Calculated properties

At the HSE06 on r²SCAN geometries level, a Ga atom (bonded to 4 O and 1 H; to 4 O without the defect; 1.80 Å from the defect) at an O vacancy holding one H (charge -1; as H on metal; the missing O was bonded to 1 In and 2 Ga; nearest metals Ga at 1.9 Å, Ga at 1.9 Å, Zn at 3.0 Å, Ga at 3.1 Å and Ga at 3.2 Å) in amorphous In-Ga-Zn-O (In:Ga:Zn = 1:2:1) (remark: such values missed their lab check; a learned potential made the glass; it may ionize in a larger cell; metals trap two of the electrons, and in HSE06 such forms are almost never as stable as charge +1; includes a lasting rearrangement of the glass) shows a ⁷¹Ga quadrupolar coupling constant C_Q of 14.2 MHz.
According to RPBE, cluster of 5 Zn atoms on Ti(0001) (unreacted with the surface) (remark: the same calculation in r2SCAN+rVV10 missed its lab check; a larger cell may hold a lower, longer shape; the slab's magnetism may be an artefact; the heaped form may be barely stable, or a saddle) has a heaped or upright minus flat-lying energy difference of 0.95 eV.
According to r²SCAN, Y,V-codoped polar orthorhombic Hf0.5Zr0.5O2 (Pca2₁) with 9.38% Y and 9.38% V on the cation sites (stress-free, one quasi-random Hf13Zr13Y3V3O64 cell) (remark: not checked against measurements; the polar phase is strongly distorted) has a one third of the trace of the optical dielectric tensor of 4.99.
At the B3LYP-D4/C-PCM level, the transition state in the aqueous cleavage of the Si-O bond of Si(C2H5)(CH3)2-OSiH3 (a cluster model of a silylated oxide or low-k film) by HF with H3O⁺ (3 further explicit waters, etchant at 1 mol/L, its parts already together, direct path with no adduct; at this point: Si-F forms, Si-O breaks and 3 H transfers) shows a d(Si–O) for the bond to the leaving group of 1.911 Å, a magnitude of the unstable-mode frequency of 254 1/cm, a d(Si–F) of the forming bond of 2.199 Å and a ∠(forming bond, bond to LG) of 179 °.
According to RPBE on r²SCAN geometries, zinc diffusion via vacancies in IrO2 in P4_2/mnm, #136 (on Ir's site, paired with a vacancy of Ir) (remark: the same calculation in r2SCAN missed its lab check; a structure wasn't relaxed in its final electronic state) has an extrinsic diffusion activation energy (fixed vacancy concentration) of 3.68 eV.
At the optB88-vdW//rev-vdW-DF2 level, the splitting of CHNH* into CH* and NH* on the Ni2Al3(10-11) surface with aluminum as the outermost layer (remark: the same calculation in rev-vdW-DF2 missed its lab check) shows an activation energy (Ea) relative to the adsorbed reactant state of 1.33 eV.
According to r²SCAN, cleavage along a (111) plane doped with Ni at Rh sites in Rh in Fm-3m, #225 (4.0 Ni per nm² or 1 per 4 primitive cells of the plane, neutral cell, cut between atomic planes 2.19 Å apart) (remark: not checked against measurements; r2SCAN probably overstates the clean faces' magnetism) has a Griffith work of fracture after relaxation (both fracture surfaces together) of 4.45 J/m^2.
According to r²SCAN molecular dynamics, the recoil ejection of HfF5 from the surface of amorphous HfO2 with 2 F substituted for each O at 7.5 per nm², from the bare surface (kick along the outward normal to the group HfF5 as a whole with ligands that it shared with its neighbours, which has 2 Hf-F and 4 F-Hf bonds to the surface and whose Hf lies 1.82 Å below the highest atom, 1.19 nm² cell at 0 K) (remark: not checked against measurements; it probably comes clear as an ion, and the cost of making it neutral is counted; may be off, as the trajectory didn't conserve energy well; a learned potential made the glass) has an estimated asymptotic outward kinetic energy of HfF5 for an initial recoil energy of 16.5 eV of 0.13 eV.
At the HSE06 level, a niobium–scandium defect pair (Nb_Zr–Sc_Zr) in monoclinic ZrO2 in P2_1/c, #14 (charge +1, spin 1/2, about C1 symmetry, nucleus: Zr with 7 O at 2.06 to 2.26 Å, 2.26 Å from the atom with the most spin) (remark: a lower, rearranged state exists) shows a quadrupolar coupling constant of ⁹¹Zr of -31.8 MHz, a η of 0.63, a spin-up minus spin-down electron count in the atom's Voronoi cell of -0.013 electrons, a s-projected spin magnetization within the atom's PAW sphere of -0.002 electrons, a Np↑ − Np↓ in the atom's PAW sphere of -0.001 electrons and a d contribution to the site's PAW-sphere spin magnetisation of -0.010 electrons.
According to ωB97M-V//ωB97X-D3(BJ), the gas-phase dissociation SbH2(OtBu)⁺ → SbH2⁺ + OtBu (remark: not checked against measurements; the ion is at best metastable) has a fragmentation energy at 0 K of 2.70 eV.
At the r²SCAN+rVV10//rev-vdW-DF2 level, CH2N adsorbed on Al/Cu-terminated η2-CuAl(001) (axes b < c < a) (remark: the same calculation in rev-vdW-DF2 missed its lab check) shows a formation energy relative to CH4(g), NH3(g) and H2(g) of 1.32 eV.
According to HSE06-D3(BJ), the band of the symmetric C-H stretch of CH3 bonded to Si (3 modes per cell) at the reacting site after the step O-H* + SiMe3(NMe2) → O-SiMe3* + HNMe2 on α-cristobalite SiO2(101) slab bearing 4.9 single silanols (≡Si-OH) per square nanometer of surface (1.6 nm² cell) (remark: such values missed their lab check in r2SCAN+rVV10; the product may have lower forms) has an ω_harm (intensity-weighted mean) of 3031 1/cm.